Within r2SCAN, the Sc₄TaN₅ (312̄) surface in C2/m, no. 12 is found to have a surface energy of 1.46 J/m2.

HgSnAs₂ in I4̄2d, no. 122 was studied in r²SCAN+rVV10, where its energy of formation equals -0.04 eV/atom.

cubic perovskite KBiO₃ (wavelength: 633, thickness: 10) was studied in r2SCAN, where its least plasma energy over polarisations equals 2.52 eV, its ratio of the second-greatest to the greatest of the three principal plasma energies equals 1, its reflectance at 633 nm equals 12 %, its plasmonic quality −ε1/ε2 at 633 nm equals 0.00, its lightness L* equals 46 and its redness a* equals -9.

Within r2SCAN, Hf₃O in R3̄c, no. 167 is found to have a volume of 17.1 Å³/atom.

Within phonons alone in r²SCAN, at 300 K, Sc₂In₂N in R3̄m, no. 166 is found to have a mean free path of electrons at 300 K in r2SCAN, with any correction for spin-orbit coupling of 6.6 nm and a phonon-limited resistivity at 300 K of 21.91 μΩ cm.

HgZnSe₂ in Pna2₁, no. 33 (temperature: 300) was studied in r2SCAN, where its lattice thermal conductivity in its best direction at 300 K by the Boltzmann equation in r2SCAN equals 0.86 W/(m K), its mean lattice thermal conductivity with one isotope of each element at 300 K by the Boltzmann equation in r2SCAN equals 0.80 W/(m K), its share of the heat-carrying phonons' scattering that is by four-phonon collisions at 300 K by the Boltzmann equation in r2SCAN equals 26.0 %, its free path beyond which half of the heat is carried at 300 K by the Boltzmann equation in r2SCAN equals 24.0 nm, its lattice thermal conductivity along a at 300 K by the Boltzmann equation in r2SCAN equals 0.75 W/(m K) and its lattice thermal conductivity along b at 300 K by the Boltzmann equation in r2SCAN equals 0.86 W/(m K).

Sr₅Al₂Sb₆ in Pbam, no. 55 (temperature: 300) was studied in derived from AMSET without the carriers' screening of phonons (r²SCAN's bands fitted to HSE06's, with spin-orbit coupling), and from the phonons' Boltzmann equation (r²SCAN+rVV10), where its peak figure of merit with electrons at 300 K for the calculated lattice equals 0.12.

Rb6SnI8 in R-3 was studied in r²SCAN+rVV10, at 0 K, by one route, where its spontaneous polarisation equals 0 μC/cm².

HgInAlTe₄ in I4̄, no. 82 was studied in HSE06+D3, where its energy of formation equals -0.39 eV/atom.

Within HSE06 with spin-orbit coupling, Bi₂WO₆ in Pca2₁, no. 29 is found to have a share of the conduction edge's spins on one axis in HSE06 of 99 %, a spin splitting at the conduction edge in HSE06 of 183 meV, a band gap with spin-orbit coupling in HSE06 of 3.31 eV, a spin splitting at the valence edge in HSE06 of 7 meV, a linear coefficient of the valence edge's spin splitting in HSE06 of 0.03 eV Å and a linear coefficient of the conduction edge's spin splitting in HSE06 of 0.65 eV Å.

Within r²SCAN+rVV10, InGa₃Se₄ in P6₃mc, no. 186 is found to have a bulk modulus of 31 GPa.

KSnBi in R3m, no. 160 was studied in r2SCAN, where its shear modulus equals 14 GPa and its Young's modulus equals 34 GPa.

Within r2SCAN, La₂NiRh₃ in R3̄m, no. 166 (without spin polarization) is found to have a volume of 18.0 Å³/atom.

Within r²SCAN+rVV10, the Nd(OH)₂F (100) surface in P2₁/m, no. 11 is found to have a surface energy of 0.60 J/m2.

Within r2SCAN, the WTc₄Si₃ (100) surface in I4/mcm, no. 140 is found to have a surface energy of 2.26 J/m2.

Within r2SCAN, Mg₂CdAs₂ in I4₁/acd, no. 142 is found to have a bulk modulus of 54 GPa.